When TiIrCu (Cmcm) (on the lattice of TiCoCu) is calculated with PBEsol (remark: without LO-TO splitting), the highest-frequency Γ mode without LO–TO splitting is 343 cm-1.
When NaLi2Fe3O6 (C2/m) is calculated with HSE06, the theoretical density is 4.300 g/cm³, the mean nearest-neighbor separation is 2.054 Å, the unit-cell parameter a is 5.155 Å, the unit-cell edge length b is 8.937 Å, the lattice parameter c is 5.314 Å and the interaxial angle β in the conventional cell is 108.6 deg.
When AuInPd2 (P4/mmm) is calculated with PBEsol (remark: doubtful), the ⟨v_F⟩ is 8.239 10⁵ m/s.
We ran r2SCAN on Hf2TiRu3Fe3Si3 (Imm2) and found that its direction-averaged hole mass m_h (harmonic mean) is 0.278 m0.
When Ti3Se2Te4 (P-3m1) is calculated with rVV10, the bulk modulus B is 36 GPa.
We ran r2SCAN on ordered Mg0.5Cd0.5O (Pmmn) and found that its unit-cell parameter a is 3.119 Å, its unit-cell edge length b is 4.513 Å, its lattice parameter c is 6.426 Å, its theoretical density is 6.195 g/cm³ and its mean nearest-neighbor separation is 2.143 Å.
We ran PBEsol+DMFT on NiPdZn2As2 (P-4m2) (+0.75% uniaxial strain along [100]) and found that its long-time d-shell moment in the paramagnet (maximum over sites) is 0.038 Bohr magnetons, its largest unscreened (instantaneous) d-shell local moment is 0.952 Bohr magnetons and its quasiparticle mass renormalization is 1.103.
We ran evGW0@r2SCAN on CsRbHCl (R3m) ((0001) in-plane biaxial strain of +0.8%) and found that its computed energy band gap is 6.15 eV.
When ordered Ba0.25Sr0.75SnO3 (P4/mmm) is calculated with PBEsol, the bulk modulus B is 156 GPa.
We ran LDA on Ta2MoSe4Te2 (P3m1) (remark: doubtful: it includes the strain energy of another functional's geometry) and found that its formation energy is -0.60 eV/atom.
We ran r2SCAN+rVV10 on CrMoNi8 (P4/m) and found that its formation energy is 0.03 eV/atom.
We ran LDA on AlRu2B2 (P4/mbm) and found that its electronic DOS in a window of about ±0.2 eV centered on the Fermi energy is 0.427 states/eV per atom.
We ran HISS+SOC on TaRuIrRh (Pmmm) and found that its electronic DOS in a window of about ±0.2 eV centered on the Fermi energy is 0.386 states/eV per atom and its ⟨v_F⟩ is 6.928 10⁵ m/s.
We ran r2SCAN on ordered Ta0.5Nb0.5As2 (Cm) (+3% [001] uniaxial strain) (remark: without LO-TO splitting) and found that its highest-frequency Γ mode without LO–TO splitting is 274 cm-1.
When TaNb6Pd (Pm-3) is calculated with r2SCAN, the atomic volume is 17.9 Å³ per atom.
We ran HSE06 on Zr2TaN3 (C2/m) and found that its computed energy band gap is 0.00 eV.